First-principles data

Compound & Space group & System & Theory & Remark & Result \\
\hline
NiZr$_{4}$P(101) surface & #124 & t$_{film}$ = 4.1 Å & HSE06 & - & electronic density of states near the Fermi level (within about 0.2 eV) 0.730 states/eV per atom \\
BiF2Cl & Cmcm & (001) surface, 10.8 Å film & r2SCAN & - & E$_{vac}$ − E$_{VBM}$ 8.24 eV \\
Al$_{3}$W & #25 & Ta-for-W substitution, 1-in-8 replacement & LDA & - & electronic density of states near the Fermi level (within about 0.4 eV) 0.351 states/eV per atom \\
SnCuAg(110) surface & #216 & t$_{film}$ = 10.7 Å & r2SCAN & doubtful & electronic density of states near the Fermi level (within about 0.2 eV) 0.427 states/eV per atom \\
ε-Al$_{8}$Fe$_{5}$ & - & Pt-for-Fe substitution (12-fold site), 1-in-10 replacement & r2SCAN & - & electronic density of states near the Fermi level (within about 0.4 eV) 0.389 states/eV per atom; spin polarisation of the electronic states near the Fermi level -35.50 %; total spin moment per cell 14.98 Bohr magnetons; max. atomic spin moment m$_{s}$ 2.307 Bohr magnetons \\
NbWMo4 & Cmm2 & (100) surface, 7.9 Å film & PBEsol & - & surface energy γ 3.60 J/m² \\
PtHf$_{6}$P$_{2}$ & #189 & - & PBEsol & - & formation enthalpy -0.90 eV/atom \\
Hg2Zn3S4Se & Cm & (010) surface, 3.9 Å film & HISS & - & electron affinity χ 3.44 eV \\
WTa$_{2}$ & - & thin (001)-oriented layer, thickness t ≈ 10 Å & LDA & - & electronic density of states near the Fermi level (within about 0.2 eV) 0.878 states/eV per atom \\
ordered Cs$_{0.5}$K$_{0.5}$OsF$_{6}$ & #166 & - & r2SCAN & doubtful & hole effective mass (harmonic mean over directions) 8.320 m_0 \\
La6Al7 & R-3m & (10-11) surface, 14.9 Å film & PBEsol & - & E$_{vac}$ − E$_{F}$ 2.96 eV \\
AlAg$_{6}$ & #148 & - & EAM (force field) & - & B$_{0}$ 99 GPa \\
GaIn$_{3}$MgBa & #156 & - & r2SCAN & - & volume 27.8 Å^3/atom \\
PtAg3 & I4/mmm & (100) surface, 6.1 Å film & HSE06 & - & E$_{vac}$ − E$_{F}$ 4.46 eV \\
Pt$_{2}$Bi$_{2}$O$_{7}$ pyrochlore & - & Ga-for-Pt substitution, 1-in-8 replacement & MS0 & doubtful: it includes the strain energy of another functional's geometry & ΔE$_{sub}$ -3.03 eV \\
ordered W$_{0.5}$Mo$_{0.5}$Se$_{0.125}$S$_{0.125}$Te$_{1.75}$ & #1 & - & SCAN+rVV10 & doubtful: it includes the strain energy of another functional's geometry & formation enthalpy -0.20 eV/atom \\